{"formula": "Zn3HgSe3Te", "sg": "#160", "xc": "PET-OMAD-S (machine-learned potential)", "bulk modulus K [GPa]": 55}
{"formula": "CuTiZr", "sg": "#129", "xc": "SevenNet-l3i5 (machine-learned potential)", "bulk modulus K [GPa]": 112}
{"formula": "TeAsBr", "sg": "#156", "xc": "r2SCAN+D3(BJ)", "bulk modulus K [GPa]": 28}
{"formula": "RuScC2", "sg": "#129", "xc": "PET-OMat-S (machine-learned potential)", "bulk modulus K [GPa]": 200}
{"formula": "Sn3MoS5Se3", "sg": "#8", "xc": "SevenNet-0 (machine-learned potential)", "bulk modulus K [GPa]": 27}
{"formula": "Ga2Ir4Ba4SiGe", "sg": "#107", "xc": "PET-OMat-S (machine-learned potential)", "bulk modulus K [GPa]": 49}
{"formula": "TaSn2S6", "sg": "C2/m", "xc": "rVV10", "bulk modulus K [GPa]": 37}
{"formula": "Al5Ga3N4As4", "sg": "R3m", "xc": "PET-MAD-S 1.6 (machine-learned potential)", "bulk modulus K [GPa]": 105}
{"formula": "LiTa3O8", "sg": "P21/c", "xc": "MACE-MPA-0 (machine-learned potential)", "bulk modulus K [GPa]": 98}
{"formula": "Mg4CdSe3Te2", "sg": "#8", "xc": "r2SCAN", "bulk modulus K [GPa]": 44}
{"formula": "Al2ZnS2TeSe", "sg": "#1", "xc": "SevenNet-l3i5 (machine-learned potential)", "bulk modulus K [GPa]": 40}
{"formula": "Mg3Au8", "sg": "#12", "xc": "PBEsol", "bulk modulus K [GPa]": 132}
{"formula": "AlGa3PAs3", "sg": "#156", "xc": "GFN1-xTB (tight binding)", "bulk modulus K [GPa]": 60}
{"formula": "Sn2PtCo2Pd", "sg": "#156", "xc": "PET-OMat-S (machine-learned potential)", "bulk modulus K [GPa]": 137}
{"formula": "SnCu2SiP4", "sg": "#82", "xc": "PET-OMat-S (machine-learned potential)", "bulk modulus K [GPa]": 80}
{"formula": "Sn2CdPbTe4", "sg": "#10", "xc": "PET-OMAD-S (machine-learned potential)", "bulk modulus K [GPa]": 43}
{"formula": "MoSnS4", "sg": "#10", "xc": "rVV10", "bulk modulus K [GPa]": 42}
{"formula": "CdK2Si", "sg": "#63", "xc": "PBEsol", "bulk modulus K [GPa]": 18}
{"formula": "TiRu4Ta3", "sg": "#139", "xc": "r2SCAN", "bulk modulus K [GPa]": 260}
{"formula": "GeSb4Se7", "sg": "P-3m1", "xc": "BEEF-vdW", "bulk modulus K [GPa]": 18}
{"formula": "Ag3Ni", "sg": "#194", "xc": "EAM (force field)", "bulk modulus K [GPa]": 114}
{"formula": "Na3LuCl6", "sg": "R-3", "xc": "WC", "bulk modulus K [GPa]": 21}
{"formula": "Fe4CoPd", "sg": "#123", "xc": "EAM (force field)", "remark": "doubtful: it relaxed to a cell whose proportions differ from the given one's by over 8%", "bulk modulus K [GPa]": 184}
{"formula": "Ir4Co4RhHf3", "sg": "#10", "xc": "PET-OMat-S (machine-learned potential)", "bulk modulus K [GPa]": 212}
{"formula": "Al3PtCo2", "sg": "#123", "xc": "rev-vdW-DF2", "bulk modulus K [GPa]": 188}
{"formula": "BiAu2BaSb", "sg": "#11", "xc": "PET-OMat-S (machine-learned potential)", "bulk modulus K [GPa]": 54}
{"formula": "Sb2AsTe", "sg": "R-3m", "xc": "PET-OMat-S (machine-learned potential)", "bulk modulus K [GPa]": 65}
{"formula": "Ba5Sb2OS", "sg": "P4/mmm", "xc": "MACE-MPA-0 (machine-learned potential)", "bulk modulus K [GPa]": 32}
{"formula": "IrGe", "sg": "#216", "xc": "vdW-DF2", "bulk modulus K [GPa]": 96}
{"formula": "PtGaV6", "sg": "#200", "xc": "MACE-MPA-0 (machine-learned potential)", "bulk modulus K [GPa]": 153}
{"formula": "InZnTm", "sg": "#194", "xc": "MACE-MPA-0 (machine-learned potential)", "bulk modulus K [GPa]": 56}
{"formula": "FeCr2", "sg": "#69", "xc": "PET-OMat-S (machine-learned potential)", "bulk modulus K [GPa]": 166}